Calculated properties

When LiNbO₃ [R3c] (LiNbO3-type structure, in tension along [10-11], other stresses relaxed) is calculated with r2SCAN (remark: past the first instability in r2SCAN), the length of the most stretched Li–O bond at 9.4% tensile strain is 2.507 Å.